{"compound": "Hf2VRu5B2", "space_group": "#127", "method": "r²SCAN", "reflectance at a wavelength of 450 nm [%]": 56, "reflectance at a wavelength of 550 nm [%]": 55, "reflectance at a wavelength of 633 nm [%]": 58, "reflectance at a wavelength of 650 nm [%]": 58}
{"compound": "GaBi", "space_group": "Cmcm", "method": "r2SCAN+rVV10", "reflectance at a wavelength of 450 nm [%]": 84, "reflectance at a wavelength of 550 nm [%]": 86, "reflectance at a wavelength of 633 nm [%]": 87, "reflectance at a wavelength of 650 nm [%]": 87}